| Crystal | Symmetry | System | experimental value | Theory | Remark | Result |
|---|---|---|---|---|---|---|
| ordered ZrS1.5Se0.5 | - | sheet | - | GFN1-xTB (tight binding) | - | computed bandgap 0.77 eV |
| Ti3VWC5 | R3m, No. 160 | - | - | PET-OMat-S (machine-learned potential) | - | E_f -0.64 eV/atom |
| Li2BiSbO6 | R3, No. 146 | - | - | MACE-MPA-0 (machine-learned potential) | - | atomic volume 12.4 Å³ per atom |
| Pb2HfSnO6 | P4/mmm | - | - | PW91 | - | computed Eg (direct) 2.442 eV |
| AuPdZn2 | Fm-3m, No. 225 | - | - | PW91 | - | average DOS within approximately ±0.2 eV of the Fermi level 0.319 states/eV per atom; mean Fermi velocity ⟨vF⟩ 11.26 10⁵ m/s |
| A-type lanthana | - | - | band gap = 5.4 eV | GW (G0W0 from PBE) | - | computed bandgap 5.15 eV |
| HfTaW4 | F-43m, No. 216 | - | - | SevenNet-l3i5 (machine-learned potential) | without LO-TO splitting | highest optical phonon frequency at Γ 249 1/cm |
| Rh3PtNi2Al6 | P4mm, No. 99 | (001) in-plane biaxial strain of -0.75% | - | r²SCAN+rVV10 | - | average DOS within approximately ±0.4 eV of the Fermi level 0.358 states/eV per atom; strain energy 0.660 meV/atom; direction-averaged in-plane stress σip (positive for tension) -0.956 GPa |